Simulation summary

[optPBE-vdW] Ba2WAlO6 in Fm-3m: density of states N(E) averaged over approximately E_F ± 0.2 eV = 0.540 states/eV per atom, isotropic shear modulus μ (Hill approximation) = 92.82 GPa, E_VRH = 234.7 GPa, single-crystal elastic constant C11 = 254.0 GPa, single-crystal elastic constant C12 = 122.1 GPa, single-crystal elastic constant C44 = 116.7 GPa
[TASK] HfTiNbSn in P4mm, biaxial ε_∥ = +0.8%, (001) plane: density of states N(E) averaged over approximately E_F ± 0.2 eV = 0.577 states/eV per atom, avg. Fermi velocity v_F = 4.260 10⁵ m/s
[HSE06] MnNi5Ga4 in P4/mmm: density of states N(E) averaged over approximately E_F ± 0.2 eV = 0.267 states/eV per atom, electron spin polarization in an energy window around E_F = -15.29 %, maximum local spin moment = 4.209 μ_B
[vdW-DF-C09] WSbBi in I4/mmm, uniaxial ε_[001] = +1.6%, ε_⊥ = 0: density of states N(E) averaged over approximately E_F ± 0.2 eV = 0.441 states/eV per atom